rev-vdW-DF2 predicts that CSnV2 MAX phase has a D(E) averaged from about 0.2 eV below to about 0.2 eV above EF of 0.710 states/eV per atom.
HSE06 predicts that the (1 1 0) Al3NiRh2 surface (P4/mmm, tetragonal) (slab thickness = 8.4 Å) has a D(E) averaged from about 0.2 eV below to about 0.2 eV above EF of 0.308 states/eV per atom.
SOGGA gives the (0 1 0) GaGeMg2 surface (P2_1/m, monoclinic) (slab thickness = 4.0 Å) a D(E) averaged from about 0.2 eV below to about 0.2 eV above EF of 0.194 states/eV per atom.
N12 gives the (100) surface of TaNbIn (I4mm) (5.2 Å film) a D(E) averaged from about 0.2 eV below to about 0.2 eV above EF of 1.028 states/eV per atom.
r²SCAN+SOC predicts that the (11-20) BiC2GeHf4 surface (P-6m2, hexagonal) (slab thickness = 8.3 Å) has a D(E) averaged from about 0.2 eV below to about 0.2 eV above EF of 0.442 states/eV per atom.
MS-B86bl predicts that the (0001) Ca4Pt3 surface (R-3m, rhombohedral) (slab thickness = 7.9 Å) has a D(E) averaged from about 0.2 eV below to about 0.2 eV above EF of 0.300 states/eV per atom.
r²SCAN+SOC gives the (0 1 0) RuSiTa surface (Pnma, orthorhombic) (slab thickness = 7.7 Å) a D(E) averaged from about 0.2 eV below to about 0.2 eV above EF of 0.797 states/eV per atom.
r²SCAN+SOC predicts that the (1 0 0) BiPt2Y2 surface (P4/mbm, tetragonal) (slab thickness = 15.8 Å) (remark: doubtful) has a D(E) averaged from about 0.2 eV below to about 0.2 eV above EF of 0.426 states/eV per atom.
MS-PBEl gives the (1 1 0) CaPt2Y surface (P4/mmm, tetragonal) (slab thickness = 7.3 Å) (remark: doubtful) a D(E) averaged from about 0.2 eV below to about 0.2 eV above EF of 0.565 states/eV per atom.
r2SCAN gives a thin (110)-oriented layer of AlNi2Ta (thickness of about 13 Å, with substitution of the outermost Ni by Pt) a D(E) averaged from about 0.2 eV below to about 0.2 eV above EF of 0.520 states/eV per atom.
r2SCAN gives the (1 0 0) C2NbSi surface (Pmn2_1, orthorhombic) (slab thickness = 7.9 Å) a D(E) averaged from about 0.2 eV below to about 0.2 eV above EF of 0.346 states/eV per atom.
HSE12s+SOC gives the (1 0 0) GaTi3Zn2 surface (Cmmm, orthorhombic) (slab thickness = 7.9 Å) a D(E) averaged from about 0.2 eV below to about 0.2 eV above EF of 0.815 states/eV per atom.
HSE06 predicts that the (0 1 0) Sc6Se5Si surface (C2/m, monoclinic) (slab thickness = 5.7 Å) has a D(E) averaged from about 0.2 eV below to about 0.2 eV above EF of 0.316 states/eV per atom.
r2SCAN predicts that the (1 0 0) N5Nb4 surface (I4/m, tetragonal) (slab thickness = 3.4 Å) has a D(E) averaged from about 0.2 eV below to about 0.2 eV above EF of 0.286 states/eV per atom.
TM predicts that a thin (001)-oriented layer of Ag2Co2Cu (ca. 11 Å thick, in the ordered crystal's own setting) has a D(E) averaged from about 0.2 eV below to about 0.2 eV above EF of 0.816 states/eV per atom, a spin polarization around the Fermi energy of -63.10 % and a maximum local spin moment of 1.824 μ_B.
r²SCAN+rVV10 gives As2C2Nb3Ti (P3m1, trigonal) a D(E) averaged from about 0.2 eV below to about 0.2 eV above EF of 0.267 states/eV per atom.
HSE06 gives the (10-10) BaCu2Si surface (P6_3/mmc, hexagonal) (slab thickness = 10.7 Å) a D(E) averaged from about 0.2 eV below to about 0.2 eV above EF of 0.239 states/eV per atom.
LDA predicts that BaMg3 (P6_3/mmc, hexagonal) has a D(E) averaged from about 0.2 eV below to about 0.2 eV above EF of 0.995 states/eV per atom.
HISS gives the (10-11) surface of Ti2In2N (R-3m) (8.1 Å film) a D(E) averaged from about 0.2 eV below to about 0.2 eV above EF of 0.350 states/eV per atom.
PBEsol predicts that the (10-10) surface of Y3PdZn3Ge2 (P-62m) (5.9 Å film) has a D(E) averaged from about 0.2 eV below to about 0.2 eV above EF of 0.646 states/eV per atom.
r²SCAN+D3(BJ)-ATM gives the (1 1 0) Mo3Nb surface (Fm-3m, cubic) (slab thickness = 6.7 Å) a D(E) averaged from about 0.2 eV below to about 0.2 eV above EF of 1.090 states/eV per atom.
PBEsol gives a thin (001)-oriented layer of InTi3 (film thickness ca. 10 Å, Miller–Bravais indices {10-10} in the hexagonal parent, Ga substitution at the outermost In positions) a D(E) averaged from about 0.2 eV below to about 0.2 eV above EF of 1.169 states/eV per atom.
r2SCAN gives the (1 0 1) HfMo4Ta5 surface (P4/mmm, tetragonal) (slab thickness = 6.3 Å) a D(E) averaged from about 0.2 eV below to about 0.2 eV above EF of 1.092 states/eV per atom.
MGGAC predicts that the (1 1 0) Al3NiRu2 surface (P4/mmm, tetragonal) (slab thickness = 4.2 Å) has a D(E) averaged from about 0.2 eV below to about 0.2 eV above EF of 0.738 states/eV per atom.
AM05 gives a thin (110)-oriented layer of AuCuPd4 (thickness of about 12 Å, with substitution of the outermost Au by Ag) a D(E) averaged from about 0.2 eV below to about 0.2 eV above EF of 1.305 states/eV per atom.
LDA predicts that the (0 1 0) BiLa6Se5 surface (C2/m, monoclinic) (slab thickness = 13.0 Å) has a D(E) averaged from about 0.2 eV below to about 0.2 eV above EF of 0.462 states/eV per atom.
WC predicts that the (0 1 0) Al4Cu5Ni surface (Cm, monoclinic) (slab thickness = 8.1 Å) has a D(E) averaged from about 0.2 eV below to about 0.2 eV above EF of 0.397 states/eV per atom.
BEEF-vdW predicts that the (100) surface of Ba2IrO3 (Immm) (7.7 Å film) has a D(E) averaged from about 0.2 eV below to about 0.2 eV above EF of 0.934 states/eV per atom.
PBEsol predicts that the (110) surface of La4AgAl (P4/mmm) (8.2 Å film) has a D(E) averaged from about 0.2 eV below to about 0.2 eV above EF of 1.351 states/eV per atom.
r²SCAN+rVV10 gives the (001) surface of Sn3AsTe2 (C2/m) (19.7 Å film) a D(E) averaged from about 0.2 eV below to about 0.2 eV above EF of 0.391 states/eV per atom.
PBEsol gives the (0 1 0) La2RhSn4 surface (Amm2, orthorhombic) (slab thickness = 4.6 Å) a D(E) averaged from about 0.2 eV below to about 0.2 eV above EF of 0.621 states/eV per atom.
OFR2 predicts that Cr4Fe5 (I4/mmm, tetragonal) has a D(E) averaged from about 0.2 eV below to about 0.2 eV above EF of 0.782 states/eV per atom, a spin polarization around the Fermi energy of 24.65 % and a maximum local spin moment of 2.266 μ_B.